DFT results

Calculations on FeB-type YPt (space group Pnma) (+2.4% axial strain in the [001] direction) with r2SCAN yield a lattice constant a of 7.046 Å, a lattice constant b of 4.430 Å, a lattice constant c of 5.697 Å, a density of 10.61 g/cm³, a mean distance to the nearest neighbour of 2.909 Å and a shortest distance from Pt to its first shell of neighbours of 2.891 Å.
Calculations on Fe3CoB4 (space group Pm) with PBEsol yield a magnetic moment of 0.41 μB/atom.